First-principles data

When the H⁺ + CH2CFCH2 + 2e⁻ channel in electron ionization of gaseous CH3CF=CH2 (parent molecule: 2-fluoropropene) is calculated with ωB97M-V//ωB97X-D3(BJ), the thermochemical threshold at 0 K is 17.24 eV.
When gaseous ReO2Cl⁻ (doublet, anion of: chlorodioxorhenium) is calculated with ωB97X-D3(BJ), the energy of zero-point vibrations is 0.182 eV.
When intact adsorbed SiH2(NHtBu)2 on SiO2(101) (α-cristobalite, single SiOH: 4.9 nm⁻²) (surface coverage 0.61 nm⁻²) is calculated with r2SCAN on r2SCAN+rVV10 geometries, the vacuum level with the adsorbate relative to that of the adsorbate-free surface is -0.76 eV.
We ran optB88-vdW//rev-vdW-DF2 on the elementary step CH3CH(CH2)CH3* + * → CH3C(CH2)CH3* + H* on Al3Ti(110) with Al termination (remark: not checked against measurements) and found that its energy change of the surface reaction, each species adsorbed on its own is 0.37 eV.
We ran DFT-r2SCAN on an O atom (bonded to 2 Ga and 2 Zn; 3.50 Å from the defect) at an O vacancy (charge 0; the missing O was bonded to 1 In, 1 Ga and 1 Zn; nearest metals Ga at 1.5 Å, Zn at 1.6 Å, In at 2.2 Å, Zn at 3.3 Å and Zn at 3.4 Å) in non-crystalline In–Ga–Zn oxide with [In]:[Ga]:[Zn] = 2:1:2 (remark: such values missed their lab check; a learned potential made the glass) and found that its C_Q(¹⁷O) is -3.15 MHz and its EFG asymmetry parameter η is 0.75.
We ran ωB97M-V//ωB97X-D3(BJ) on gaseous MoClBr2 (name: dibromochloromolybdenum) (remark: not checked against measurements) and found that its ionization energy without geometry relaxation is 9.10 eV, its adiabatic IP is 8.92 eV, its EA (vertical) is 2.01 eV, its electron affinity E(optimized neutral) − E(optimized anion) is 2.70 eV and its vertical detachment energy (VDE) of the anion is 3.25 eV.
We ran HSE06 on r2SCAN+rVV10 geometries on the antipolar Pbca phase of ZrO2 with 6.25% Ti substitution on the cation sublattice (coherent with the (001) plane of the polar phase at +2% biaxial strain, in its own most stable orientation, one SQS supercell (Zr30Ti2O64)) (remark: not checked against measurements) and found that its calculated Eg (counting any defect levels) is 4.6 eV.
We ran DFT-r2SCAN on an O vacancy near the interface of amorphous Al2O3 on amorphous InGa3Zn2O8 (0.3 Å into the amorphous InGa3Zn2O8 from interface 1, total charge 0, reaction: the O vacancy + H2 → 2 H on its cations) (remark: one path at one site in one model; the products have a lower arrangement; not checked against measurements) and found that its reverse reaction barrier is 0.75 eV and its reaction energy is 0.65 eV.
We ran scalar-relativistic LDA on a pair of neutral Nb and Bi atoms in vacuum (lowest electronic state found, head-on collision, vs. center-of-mass energy) (remark: not checked against measurements; lacks spin-orbit coupling, which matters here) and found that its r_min at 1 eV is 2.009 angstrom, its r_min at 3 eV is 1.937 angstrom, its r_min at 10 eV is 1.779 angstrom, its r_min at 30 eV is 1.558 angstrom and its r_min at 100 eV is 1.264 angstrom.
When layered hexagonal GaN alloyed with Ca and Ti (25% and 25% of the cation sublattice, respectively), flat layers imposed (fully relaxed Ga24Ca12Ti12N48 supercell, one special quasi-random structure) is calculated with r2SCAN+rVV10, the cell volume normalized per cation site is 24.72 Å^3 and the ratio of the c to the a lattice parameter is 1.297.
We ran LAK + Boltzmann transport with a constant mean free path on YRh2Si [P6_3/mmc] (cell and coordinates from the r²SCAN meta-GGA) (remark: the same calculation in r2SCAN missed its lab check; so anisotropic that a polycrystal's value can lie far from the mean) and found that its single-band carrier concentration at 295 K from the absolute value of the mean RH is 2.03 ×10²² cm⁻³ and its μH(295 K) per nm of mean free path is 1.19 cm²/(V s).
When the reaction SiO* → O* + Si* on Ni/Si-terminated NiSi(111) is calculated with harmonic transition-state theory on optB88-vdW//rev-vdW-DF2 (remark: the same calculation in rev-vdW-DF2 missed its lab check on barriers), the lg(k_fwd/s⁻¹) at 200 °C is 3.3, the lg(k_fwd/s⁻¹) at 300 °C is 5.1, the lg(k_fwd/s⁻¹) at 400 °C is 6.3, the common logarithm of the rate constant of the back reaction in s⁻¹ per site, at 300 °C and unit coverages is 2.9 and the log10 of the reaction probability per gas-surface collision at 300 °C is 0.0.
We ran DD-r2SCAN on the complex formed by substitutional B and substitutional Al (B_Si–Al_Si) in silicon-I (lowest-energy configuration for each charge state) (remark: the pair may not be bound) and found that its algebraically smallest eigenvalue of Pij, the elastic dipole tensor, in the -2 charge state with EF at the valence-band edge (positive if the crystal expands) is -8.2 eV, its second-largest principal value of the elastic dipole tensor Pij at q = -2 with the Fermi level at the valence band edge (positive sign for expansion) is -8.2 eV and its P_max(q = -2, EF = E_VBM), largest eigenvalue of the elastic dipole tensor (positive = expansion) is -7.3 eV.
We ran r2SCAN+rVV10 on the reaction N (adatom) + Sb (top layer) → N (top layer) + Sb (adatom) (an adatom's exchange into the top layer) on clean Si(001)-(2×1) capped with a single atomic layer of Sb (A = 2.36 nm² per surface cell) and found that its zero-point correction to the activation barrier (from an intermediate) is -0.02 eV and its difference in zero-point energy between products and reactants (products minus reactants) is 0.03 eV.
When the elementary step SiH2SiH2* → 2SiH2* on silicon-terminated IrSi(011) (indexed with b < a < c) is calculated with rev-vdW-DF2 (remark: not checked against measurements; an adsorbate has partly split; a pose with a barely broken bond is lower), the energy change of the surface reaction, each species adsorbed on its own is -0.88 eV.
We ran rev-vdW-DF2 on the reaction Rh(acac)* + O* → Rh* + CH3C(O)2CHC(CH3)O* on Rh(211) (acac: acetylacetonate) (remark: this method missed its lab check) and found that its activation energy Ea (reference: reactants adsorbed separately) is 1.61 eV.
When the reaction [C4H7O]* + Mo(NtBu)2(NMe2)2 → NMe2* + [C4H7O]Mo(NtBu)2(NMe2)* (Mo(NtBu)2(NMe2)2 = bis(tert-butylimido)bis(dimethylamido)molybdenum) at a full inhibitor layer of butanal (bound by butanal → C4H7O* + ½ H2; 5.6 per nm²) on bare TiN(100) slab (A = 1.78 nm² per cell) is calculated with optB88-vdW//r2SCAN+rVV10 (remark: not checked against measurements; from a constrained structure, not a true saddle), the ETS relative to the separated reactants is 5.12 eV.
We ran transition-state theory on rev-vdW-DF2//r2SCAN+rVV10 on the reaction MoCl5 → MoCl4* + Cl* (opening one of the surface's Si-N bonds) on amorphous Si3N4 with 4.3 F and 4.3 NH per nm² (1.16 nm² cell, gas at 10 Pa) (remark: this method missed its lab check on sticking probabilities; its edge-sharing tetrahedra may be unusually reactive; one patch of a glass that a learned potential made; the product can fall back, so it assumes a further step that takes 1 s; the slab has a lower form; with estimated vibrations) and found that its log10 of the net rate per site in s⁻¹ at 150 °C, ignoring competing reactions is -4.8, its log10 of the net rate per site in s⁻¹ at 250 °C, ignoring competing reactions is -6.5, its log10 of the net rate per site in s⁻¹ at 350 °C, ignoring competing reactions is -7.6 and its log10 of the net rate per site in s⁻¹ at 450 °C, ignoring competing reactions is -8.5.
We ran transition-state theory on ωB97M-V//r2SCAN+rVV10 on the reaction Ru(tmm)(CO)3 → Ru(tmm)(CO)2* + CO (Ru(tmm)(CO)3 = tricarbonyl(trimethylenemethane)ruthenium) at a full inhibitor layer of aniline (bound by aniline + OH* → C6H6N* + H2O; 2.3 per nm²), less one molecule per cell, on hydroxylated monoclinic ZrO2(-111) facet bearing 4.5 bridging OH groups per square nanometer (10 Pa gas pressure, 1.33 nm² cell) (remark: not checked against measurements; an unconfirmed saddle; with estimated vibrations) and found that its Ea(from adsorbed state, 250 °C) in the Arrhenius rate law is 1.82 eV, its log10 of the forward rate constant from the adsorbed state (s⁻¹) at 250 °C is -4.5, its log10 of the rate constant of the reverse reaction in s⁻¹ at 250 °C is 6.6 and its log10 γ (γ = reaction probability per collision) at 250 °C is -11.5.
When a surface Al atom (bonded to 4 O, and to O of the adsorbate; 1.5 Å below the adsorbate-free surface's top heavy atom) beside reacted HCHO (turned into CH3O2 (with OH from the slab, on Al)) on a-Al2O3 (7.2 OH/nm²) (surface coverage 0.90 nm⁻²) is calculated with HSE06 ΔSCF on r2SCAN+rVV10 geometries (remark: one small patch, and a learned potential made the glass; the surface is metastable, as it has a lower form; its calibration, in a metal, may not carry over; other products may be lower), the BE(Al 2p3/2) relative to E_vac of the surface prior to adsorption (single-line experimental calibration) is 79.62 eV.
When an (100)-oriented 180° domain boundary in polar orthorhombic Hf0.5Zr0.5O2, space group Pca2_1 (with the tetragonal pattern reversed and the polar layers in register, cations ordered in planes that alternate along c, at +2% biaxial strain across the polar axis) is calculated with HSE06 on r2SCAN+rVV10 geometries (remark: not checked against measurements), the calculated Eg (of a single domain, on the supercell's k-mesh) is 5.6 eV, the calculated Eg (with the walls, on the supercell's k-mesh) is 5.5 eV, the valence band maximum relative to that of a single domain is 0.03 eV and the change in conduction band minimum from the single-domain value is -0.05 eV.
When gaseous Rh(MeCp) (name: (methylcyclopentadienyl)rhodium) is calculated with ωB97X-D3(BJ), the minimum center–ligand bond length r(Rh–C) is 2.247 angstrom and the maximum centre-to-ligand Rh–C distance is 2.253 angstrom.
We ran transition-state theory on HSE06-D3(BJ)//r2SCAN+rVV10 on the reaction OH* + BuNH2 → C4H10N* + H2O (BuNH2 = butylamine) on a-HfO2 (6.7 OH/nm²) (10 Pa gas pressure, 1.19 nm² cell) (remark: r2SCAN+rVV10 missed its lab check on sticking probabilities; one patch of a glass that a learned potential made) and found that its Ea(from adsorbed state, 250 °C) in the Arrhenius rate law is 1.16 eV, its log10 of the forward rate constant from the adsorbed state (s⁻¹) at 250 °C is 1.6, its log10 of the rate constant of the reverse reaction in s⁻¹ at 250 °C is 11.2 and its log10 γ (γ = reaction probability per collision) at 250 °C is -4.8.
When a Ga atom (neighbours O at 1.84, 1.84, 1.86 and 1.92 Å; nearest metal Ga at 3.03 Å; 3.19 Å from the defect) at an O vacancy (charge +1; the missing O was bonded to 2 Ga and 1 Zn; nearest metals Ga at 1.8 Å, Ga at 2.1 Å, Zn at 2.4 Å, Ga at 2.8 Å and Ga at 3.2 Å) in amorphous GaZnO_x (Ga/Zn = 5/1) is calculated with DFT-r2SCAN (remark: not checked against measurements; a learned potential made the glass; this method's Ga and In couplings were 30 to 70% too small in two measured radicals; the isotropic part lacks core polarization; this form is never the stable one in HSE06), the Ga-69 isotropic HFCC is 94.8 MHz, the ⁶⁹Ga principal hyperfine coupling (smallest in magnitude) is 94.0 MHz, the intermediate-magnitude ⁶⁹Ga A-tensor principal component is 94.8 MHz and the principal ⁶⁹Ga HFCC (largest in magnitude) is 95.5 MHz.
We ran RPBE ΔSCF on r2SCAN+rVV10 geometries on an F atom (bonded to B, and to Ir of the surface) of intact adsorbed BF3 on (2×2)-O_fcc/Ir(111) at θ_O = 0.25 (surface coverage 0.98 nm⁻²) (remark: not checked against measurements; a bond of the surface opens) and found that its chemical shift of the fluorine 1s binding energy relative to fluorine bonded to boron in BF3 vapour, corrected by adding the work function of the adsorbate-free surface is -4.81 eV.
When an added F atom (bonded to 1 Si at 1.60 Å; 0.4 Å into the amorphous SiO2 from the interface) at a Si dangling bond (backed by three C) with added F (charge 0; 0.2 Å into the 4H-SiC from the interface) in a stack of SiO2/4H-SiC(11-20) stack is calculated with PBEsol ΔSCF on HSE06 geometries (remark: atoms' shifts narrowly missed their lab check; one small model of the interface), the XPS binding energy of F 1s with respect to the valence band edge of 4H-SiC, calibrated to a single experimental line is 684.95 eV.
When an Al atom (in C2H6Al; bonded to 2 C, and to 2 Ru of the surface) of reacted AlMe2Cl (split into C2H6Al (on Ru) and Cl (on Al and Ru)) on clean (110) surface of RuAl (surface coverage 1.00 nm⁻²) is calculated with PBEsol ΔSCF on r2SCAN+rVV10 geometries (remark: its lab check passed, but had no case like this; its calibration, in a metal, may not carry over; other products may be lower), the binding energy Eb of the aluminum 2p3/2 level with respect to the Fermi energy after calibration to one experimental line is 72.61 eV.
When SiF4 on a (2×2)-O overlayer at hcp hollows on Ru(0001), θ_O = 1/4 ML (molecular adsorption, coverage 0.99 nm⁻²) is calculated with vdW-DF2 (remark: not checked against measurements), the adsorption energy (negative if bound) is -0.30 eV.
When the aqueous reaction H3PO4 + Sn(OH)2(CH3)(OSn(OH)3) → Sn(OH)3(OP(O)(OH)2) + Sn(OH)3(CH3) (un-ionized molecules at 1 M in pure water, without explicit solvation) is calculated with DLPNO-CCSD(T)/CBS//B3LYP-D4 plus ωB97M-V/SMD solvation (remark: checked against only a few measurements), the ΔG of reaction (25 °C) is -6.1 kJ/mol.
When the gas-phase reaction cyclo[C(CH2CH3)CH2CH2CH2CH2CH] → cyclo[C(CH2CH3)CH2CH2CH2CHCH] + H is calculated with optB88-vdW//PBE0-D3(BJ) (remark: not checked against measurements), the heat of reaction, ΔH, at 298 K is 332.1 kJ/mol.
We ran r2SCAN-D4//ωB97X-D3(BJ) on the gas-phase ion-pair formation e⁻ + GeEtCl2 → GeCl2⁻ + C2H5⁺ + e⁻ (remark: not checked against measurements) and found that its thermochemical threshold at 0 K is 7.89 eV.
We ran r2SCAN with half a core hole on an O atom (of a hydroxyl; neighbours Ga at 1.96 Å (which has 5 O), In at 2.09 Å (6 O); H at 1.008 Å; 1.01 Å from the defect) at interstitial H (charge +1; as a hydroxyl; nearest metals Ga at 2.5 Å, Ga at 2.7 Å, In at 2.7 Å, In at 2.7 Å and Ga at 2.8 Å) in amorphous In-Ga oxide (In:Ga = 1:1) (1 eV broadening, energy scale calibrated to ZnO's measured peak) (remark: such values missed their lab check; a learned potential made the glass) and found that its O K-edge absorption threshold (taken at a cross-section of 0.25 Mb) is 533.25 eV, its absorption-weighted mean photon energy ⟨E⟩ at the O K edge from 528 to 548 eV is 540.34 eV, its E_peak (O K-edge XAS, peak 1 of 2) is 535.1 eV and its energy position of oxygen K-edge XANES peak 2 of 2 is 541.1 eV.